BeZn3O4 (space group Pmn2_1, #31) (absolute temperature 600 K) was studied in DFT-r2SCAN, where its median phonon mean free path for heat conduction equals 49 nm, its median speed of heat-carrying phonons equals 3.1 km/s and its median heat-carrier lifetime equals 14 ps. GaRhRuTi (space group F-43m, #216) (absolute temperature 300 K) was studied in DFT-r2SCAN, where its median phonon mean free path for heat conduction equals 32 nm, its median speed of heat-carrying phonons equals 2.7 km/s and its median heat-carrier lifetime equals 13 ps. pyrochlore calcium pyroantimonate (absolute temperature 600 K) was studied in DFT-r2SCAN, where its median phonon mean free path for heat conduction equals 29 nm, its median speed of heat-carrying phonons equals 3.9 km/s and its median heat-carrier lifetime equals 5.5 ps. Within DFT-r2SCAN, Er2Ru2O7 (space group Fd-3m) (at 300 K) is found to have a median phonon mean free path for heat conduction of 65 nm, a median speed of heat-carrying phonons of 3.1 km/s and a median heat-carrier lifetime of 18 ps. Within DFT-r2SCAN, orthorhombic perovskite OsNaO3 (absolute temperature 600 K) is found to have a median phonon mean free path for heat conduction of 11 nm, a median speed of heat-carrying phonons of 3.0 km/s and a median heat-carrier lifetime of 3.5 ps. nickel manganite (space group Imma, #74) (absolute temperature 300 K) was studied in r2SCAN+U, where its median phonon mean free path for heat conduction equals 82 nm, its median speed of heat-carrying phonons equals 3.6 km/s and its median heat-carrier lifetime equals 22 ps. Ba3LaInSe6 (space group R-3c) (at 600 K) was studied in r2SCAN+rVV10, where its median phonon mean free path for heat conduction equals 9.2 nm, its median speed of heat-carrying phonons equals 1.9 km/s and its median heat-carrier lifetime equals 4.4 ps. Bi2CaO6 (space group P4_2/mnm, #136) (absolute temperature 300 K) was studied in DFT-r2SCAN, where its median phonon mean free path for heat conduction equals 55 nm, its median speed of heat-carrying phonons equals 2.6 km/s and its median heat-carrier lifetime equals 17 ps. Within DFT-r2SCAN, Ba2ZnScB3O9 (space group P-1, #2) (absolute temperature 600 K) is found to have a median phonon mean free path for heat conduction of 21 nm, a median speed of heat-carrying phonons of 2.7 km/s and a median heat-carrier lifetime of 5.8 ps. Within r2SCAN+rVV10, InAgGeSe4 (space group I-4, #82) (absolute temperature 300 K) is found to have a median phonon mean free path for heat conduction of 78 nm, a median speed of heat-carrying phonons of 1.7 km/s and a median heat-carrier lifetime of 43 ps. Within r2SCAN+U, Fe4NiMgO8 (space group C2/m, #12) (absolute temperature 300 K) is found to have a median phonon mean free path for heat conduction of 140 nm, a median speed of heat-carrying phonons of 4.0 km/s and a median heat-carrier lifetime of 32 ps. CoBiSeO6 (space group P-31c, #163) (absolute temperature 600 K) was studied in r2SCAN+U, where its median phonon mean free path for heat conduction equals 4.3 nm, its median speed of heat-carrying phonons equals 2.4 km/s and its median heat-carrier lifetime equals 3.0 ps.